First-principles data

PbLa3Sb4S12 (P1, No. 1) by r2SCAN+rVV10 -> net magnetization 0.0 μ_B/atom
Ti6ZnSb (Pm-3, No. 200) by r2SCAN+rVV10 (remark: the magnetic order is undecided) -> max. atomic moment 0.69 μ_B, net magnetization 0.10 T, absolute value of the spin polarization at E_F 10 %, E(lowest non-FM order) − E(FM) -7 meV per magnetic atom